First-principles data

1. Mg substituting for Al at the Σ5 (210)[001] symmetric tilt grain boundary in L12 Al3Sc, one solute atom per 1.12 nm²: GGA-PBEsol (remark: not checked against measurements) segregation energy from a substitutional site in bulk Al3Sc (negative if bound) (most stable site) -0.18 eV